Calculated properties

ZrTiCo2Cu2In2 (P-4m2), +1.6% biaxial strain in the (110) plane by PET-MAD-S 1.6 (machine-learned potential) => average volume per atom 15.2 Å3/atom
Y₂BiSbO₈ (Cmmm, #65) by PET-OMAD-S (machine-learned potential) => VRH shear modulus G 50.73 GPa, Young's modulus E in the Hill approximation 136.5 GPa, Poisson's ratio (Voigt–Reuss–Hill average) 0.346, longitudinal acoustic velocity (polycrystalline average) 5.806 km s⁻¹, vt (polycrystal) 2.820 km s⁻¹, Debye temperature (elastic) 393.2 K